DFT results

r2SCAN predicts that a (111)-oriented cubic barium chloride surface (thickness t = 4.3 Å) has an IP of 7.35 eV.
r2SCAN+D3(BJ) gives a (001)-oriented rocksalt cesium chloride surface [No. 225] (thickness t = 13.8 Å) an IP of 6.09 eV. Experimentally, CsCl (Pm-3m) has an ionisation energy of 7.71 eV (photoelectric threshold).
PBE+D3 predicts that an ultrathin sheet of GeSSe [No. 10] (layer number N = 1) has an IP of 5.56 eV.
AM05 predicts that the (11-20) surface of Ti2Pt2GeSi [R3m] (10.4 Å film) has an IP of 3.88 eV.